the gas-phase dissociation WF6(NHMe2) → WF6 + HNMe2 was studied in B2GP-PLYP-D3(BJ)//ωB97X-D3(BJ) (remark: not checked against measurements), where its bond strength (BDE, 0 K) equals 0.69 eV.

Within CCSD(T)//ωB97X-D3(BJ), the gas-phase dissociative electron attachment e⁻ + PCl2(NCO) → PCl2 + NCO⁻ (remark: not checked against measurements) is found to have a thermochemical threshold at 0 K of -0.01 eV.

Within rev-vdW-DF2//r²SCAN+rVV10, the reaction NH2* + Si(OH)(OtBu)3 → C12H27O4Si* + NH3 (Si(OH)(OtBu)3 = tris(tert-butoxy)(hydroxy)silane) on a-Si3N4 with 4.3 NH2/nm² and 4.3 NH/nm² (1.16 nm² supercell) (remark: r2SCAN+rVV10 missed its lab check on barriers; a lower path may exist; crowded by its periodic images; its edge-sharing tetrahedra may be unusually reactive; one patch of a glass that a learned potential made; the slab has a lower form) is found to have a reaction barrier from the adsorbed state of 1.12 eV and a ΔE‡ relative to the separated reactants of -0.19 eV.

Within rev-vdW-DF2//r²SCAN+rVV10, the reaction BuPO3H2 → C4H10O3P* + H* (by C-H scission; BuPO3H2 = butylphosphonic acid) on bare W(110) surface (1.13 nm² supercell) (remark: r2SCAN+rVV10 missed its lab check on barriers) is found to have a reaction barrier from the adsorbed state of 0.75 eV and a ΔE‡ relative to the separated reactants of -0.99 eV.

the gas-phase reaction TeF2 + NH3 → TeF(NH2) + HF was studied in ωB97M-V//PBE0-D3(BJ) (remark: not checked against measurements), where its ΔH(298 K) of reaction equals -7.7 kJ mol⁻¹, its reaction free energy at 298 K and 1 bar equals -6 kJ mol⁻¹, its reaction free energy at 500 K and 1 bar equals -5 kJ mol⁻¹ and its reaction free energy at 700 K and 1 bar equals -5 kJ mol⁻¹.

Within r²SCAN-D4//ωB97X-D3(BJ), dissociative electron attachment to gas-phase POBr3 yielding POBr2⁻ + Br (remark: not checked against measurements) is found to have a thermochemical threshold at 0 K of -0.86 eV.

Within scalar-relativistic MP2, a pair of neutral Mg and As atoms in vacuum (classical trajectories on the repulsive branch of the lowest potential curve found, at the stated c.m. energy) (remark: not checked against measurements; less sure, as one determinant describes the pair poorly) is found to have a diffusion cross-section Q⁽¹⁾ at E = 100 eV of 3.08 Å², a diffusion cross-section Q⁽¹⁾ at E = 300 eV of 1.78 Å², a diffusion cross-section Q⁽¹⁾ at E = 1000 eV of 0.885 Å² and a diffusion cross-section Q⁽¹⁾ at E = 3000 eV of 0.404 Å².

a 5-atom Sn cluster on Ru(0001), with a quarter layer of O in hcp hollows (2×2) (lowest form found, unreacted with the surface) was studied in r²SCAN+rVV10 (remark: this method missed its lab check; the slab's magnetism may be an artefact), where its −E_form per atom of the adsorbed cluster, relative to isolated adatoms (positive = stable) equals 0.05 eV, its detachment energy of one atom to an isolated adatom equals 0.27 eV, its E_bind per atom, free-atom reference (positive = stable) equals 4.31 eV and its energy to split into supported clusters of 3 and 2 atoms equals -0.02 eV.

An O atom (bonded to 4 In; 3.71 Å from the defect) at an O vacancy (charge +2; the missing O was bonded to 4 In; nearest metals In at 2.2 Å, In at 2.4 Å, In at 2.4 Å, In at 2.7 Å and In at 4.0 Å) in am-In2O3 was studied in r2SCAN (remark: such values missed their lab check; a learned potential made the glass), where its ¹⁷O QCC (C_Q) equals -1.73 MHz and its quadrupolar asymmetry parameter ηQ equals 0.32.

the electron-induced ionization and fragmentation of an isolated InOBr molecule into a weakly bound InO⁺ complex and atomic bromine (2 outgoing electrons) was studied in r²SCAN-D4//ωB97X-D3(BJ) (remark: not checked against measurements), where its thermochemical threshold at 0 K equals 12.01 eV.

Within r2SCAN, wz-Zn0.67Mg0.33O alloyed with Se at an anion fraction of 2.08% (zero external stress, random alloy modelled by one Zn32Mg16O47Se SQS) (remark: not checked against measurements) is found to have a vL along c at constant D of 6.74 km/s.

the gas-phase dissociation AlH2F⁺ → AlH2⁺ + F was studied in ωB97M-V//ωB97X-D3(BJ) (remark: not checked against measurements), where its 0 K dissociation energy equals 2.76 eV.